DFT results

Meep, on r2SCAN with the gap of HSE06 run on potassium metaarsenate (KAsO3) in P-1 finished: metalens zone efficiency at 365 nm = 24.1 %
Meep, on r2SCAN with the gap of HSE06 run on ScInTe3 in R3m finished: metalens zone efficiency at 365 nm = 12.1 %
an index that was given by hand run on calcium hafnium sulfide (CaHfS3) in Pnma, gap: HSE06, wavelength: 365, pitch: 164, height: 292 (remark: with an index that was given by hand) finished: metalens zone efficiency at 365 nm = 15 %, film RI at 365 nm = 3.30, extinction coefficient κ of the film at a wavelength of 365 nm = 0.60
Meep, on r2SCAN with the gap of HSE06 run on scandium aluminate perovskite in Pnma finished: metalens zone efficiency at 365 nm = 53.5 %
Meep, on r2SCAN run on silver tellurite (Ag2TeO3) in P2_1/c, gap: own, wavelength: 365, pitch: 164, height: 292 finished: metalens zone efficiency at 365 nm = 13.5 %
Meep, on r2SCAN+rVV10 with the gap of HSE06 run on Pb2Ti3O8 in C2/m finished: metalens zone efficiency at 365 nm = 82.4 %
Meep, on r2SCAN+rVV10 with the gap of HSE06 run on hexagonal lithium iodide finished: metalens zone efficiency at 365 nm = 45.7 %
Meep, on r2SCAN with the gap of HSE06 run on BaLa2Sc2O7 in P42/mnm finished: metalens zone efficiency at 365 nm = 64.9 %
Meep, on r2SCAN with the gap of HSE06 run on ABW-type RbAlSiO4 finished: metalens zone efficiency at 365 nm = 18.6 %
an index that was given by hand run on wurtzite gallium(III) phosphide, gap: HSE06, wavelength: 365, pitch: 164, height: 292 (remark: with an index that was given by hand) finished: metalens zone efficiency at 365 nm = 12 %, film RI at 365 nm = 3.99, extinction coefficient κ of the film at a wavelength of 365 nm = 0.85
Meep, on r2SCAN with the gap of HSE06 run on Ag2BeSiTe4 in I-42m finished: metalens zone efficiency at 365 nm = 12.4 %
Meep, on r2SCAN with the gap of HSE06 run on gallium niobate (GaNbO4) in C2/m finished: metalens zone efficiency at 365 nm = 64.5 %
Meep, on r2SCAN with the gap of HSE06 run on pyroxene-type BiGaO3 finished: metalens zone efficiency at 365 nm = 77.9 %
Meep, on r2SCAN with the gap of HSE06 run on Na4Sr2SiAs4 in Cc finished: metalens zone efficiency at 365 nm = 11.6 %
Meep, on r2SCAN with the gap of HSE06 run on calcium magnesium nitride (CaMg2N2) in P-3m1 finished: metalens zone efficiency at 365 nm = 57.9 %
Meep, on r2SCAN with the gap of HSE06 run on NaTlO2 in R-3m finished: metalens zone efficiency at 365 nm = 24.8 %
Meep, on r2SCAN with the gap of HSE06 run on Ba2CaO3 in P-3m1 finished: metalens zone efficiency at 365 nm = 58.1 %
Meep, on r2SCAN with the gap of G0W0@r2SCAN run on Sr3LaNb3O12 in R3, gap: G0W0, wavelength: 365, pitch: 164, height: 292 finished: metalens zone efficiency at 365 nm = 69.8 %
Meep, on r2SCAN with the gap of HSE06 run on Ba2Sc2O5 in Ima2 finished: metalens zone efficiency at 365 nm = 57.9 %
Meep, on r2SCAN+rVV10 with the gap of HSE06 run on wurtzite lithium bromide in P6_3mc finished: metalens zone efficiency at 365 nm = 30.7 %
Meep, on r2SCAN with the gap of HSE06 run on tricalcium silicate (Ca3SiO5) in P6_3mc finished: metalens zone efficiency at 365 nm = 32.8 %
an index that was given by hand run on Y2ZnS4 in Pnma, gap: HSE06, wavelength: 365, pitch: 164, height: 292 (remark: with an index that was given by hand) finished: metalens zone efficiency at 365 nm = 73.2 %, film RI at 365 nm = 2.80, extinction coefficient κ of the film at a wavelength of 365 nm = 0.03
Meep, on r2SCAN+rVV10 with the gap of HSE06 run on RbPbAsO4 in Pnma finished: metalens zone efficiency at 365 nm = 52.4 %
Meep, on r2SCAN with the gap of HSE06 run on Sr3TeO6 in P21/c finished: metalens zone efficiency at 365 nm = 41.4 %